Calculated properties

compound  case  functional  result
aqueous [Zr(C2H3O2)(OH)(H2O)5]²⁺  dodecahedral, singlet, ligand bound by 2 carboxyl O; ligand, in any protonation state: acetate  B3LYP-D4/C-PCM with no outer waters  distance from the most positive H to its bonded O atom 0.972 Å; ZPE correction 491.0 kJ mol⁻¹; Zr coordination number 8
[Hg(C3H2O4)(OH)(H2O)]⁻(aq)  T-shaped, singlet, ligand bound by 1 carboxyl O; ligand, in any protonation state: malonate  B3LYP-D4/C-PCM with no outer waters  distance from the most positive H to its bonded O atom 0.969 Å; ZPE correction 236.4 kJ mol⁻¹; Hg coordination number 3